Calculated properties

| Compound | System | Theory | Remark | Result |
|---|---|---|---|---|
| α-cristobalite SiO2(101) at a surface fluorine coverage of 4.9 nm⁻² | N atom (bonded to 2 C, and to Si of the surface) of intact adsorbed pyridine, coverage 0.61 per nm² | r2SCAN+rVV10 | - | N–C bond length 1.34 Å; adsorbate–surface N–Si bond length 2.11 Å; height z (z = 0 at the top heavy atom of the adsorbate-free surface) 0.5 Å |
| adsorbate-free Ru(0001) | N atom (in C2H6N; bonded to 2 C, and to 2 Ru of the surface) of the adsorbed product of the step SiMe3(NMe2) → SiMe3* + NMe2*, coverage 0.99 per nm² | r2SCAN+rVV10 | the product may have lower forms | N–C bond length 1.46 Å; adsorbate–surface N–Ru bond length 2.13 Å; height z (z = 0 at the top heavy atom of the adsorbate-free surface) 1.8 Å |